{"compound": "Pt3Si", "space_group": "Pnma", "system": "Si 2p, reference: silicon, in space group 227", "method": "DFT-r2SCAN", "binding energy from the Fermi level [eV]": 100.21, "binding energy shift [eV]": 1.42, "initial state part of the shift [eV]": 1.48, "screening part of the shift [eV]": -0.06}
{"compound": "NiAs-type titanium monoantimonide", "method": "DFT-r2SCAN", "mean phonon frequency (Ti) [cm-1]": 200, "mean phonon frequency (Sb) [cm-1]": 129}
{"compound": "germanium ditelluride (GeTe2)", "space_group": "I-42d", "system": "free carriers (electrons)", "method": "HSE06 + SOC", "Seebeck coefficient at 600 K (doping 1e+18 per cm³) [μV/K]": -518, "Seebeck coefficient at 600 K (doping 1e+19 per cm³) [μV/K]": -331, "Seebeck coefficient at 600 K (doping 1e+20 per cm³) [μV/K]": -150, "Seebeck coefficient at 600 K (doping 1e+21 per cm³) [μV/K]": -50}
{"compound": "ordered Mg0.5Zn0.5Te", "space_group": "R3m", "method": "r2SCAN and r2SCAN+rVV10", "refractive indices for light polarised (across c)": 2.533, "refractive indices for light polarised (along c)": 2.480}
{"compound": "KSr4B3O9", "space_group": "Ama2", "method": "DFT-r2SCAN", "remark": "without LO-TO splitting", "highest zone-center phonon frequency [cm-1]": 1286}
{"compound": "half-Heusler SnPtMn", "method": "DFT-PBEsol", "current weighted mean free path at 300 K [nm]": 15, "currents spin polarisation towards the majority [%]": 75}
{"compound": "CrSbS", "space_group": "P213", "system": "at 600 K", "method": "DFT-r2SCAN", "lattice thermal conductivity [W/(m K)]": 5.6, "isotopically pure lattice thermal conductivity [W/(m K)]": 5.6, "lattice thermal conductivity in 100 nm grains [W/(m K)]": 3.6, "lattice thermal diffusivity [mm²/s]": 2.8, "isochoric heat capacity [MJ/(m³ K)]": 2.02, "heat capacity weighted anharmonic linewidth percent of frequency": 1.3}
{"compound": "CoNiSi4", "space_group": "P4/mmm", "system": "at 300 K", "method": "DFT-r2SCAN", "frequency below which heat is carried (50%) [cm-1]": 144, "frequency below which heat is carried (90%) [cm-1]": 297}
{"compound": "In4MnAgS8", "space_group": "R3m", "system": "at 300 K", "method": "DFT-r2SCAN", "median free path (heat carriers) [nm]": 63, "median speed (heat carriers) [km/s]": 2.3, "median lifetime (heat carriers) [ps]": 23}
{"compound": "BiZnCa2As", "space_group": "P2_1/m", "method": "r2SCAN+rVV10", "highest phonon frequency [cm-1]": 287, "highest longitudinal phonon frequency at gamma [cm-1]": 287, "mean phonon frequency [cm-1]": 132, "Debye temperature of the mean phonon frequency [K]": 254, "widest phonon gap [cm-1]": 39, "zero point energy [meV/atom]": 24.6}
{"compound": "Ga9Tl3O2S13", "space_group": "P-6", "method": "DFT-r2SCAN", "remark": "signs depend on the cell's orientation", "Pockels coefficient (r11) [pm/V]": -2.59, "Pockels coefficient (r22) [pm/V]": 2.05}
{"compound": "matlockite-type yttrium oxide chloride", "method": "DFT-r2SCAN", "rms displacement along one axis at 0 K (Y) [Å]": 0.037, "rms displacement along one axis at 0 K (O) [Å]": 0.053, "rms displacement along one axis at 0 K (Cl) [Å]": 0.058}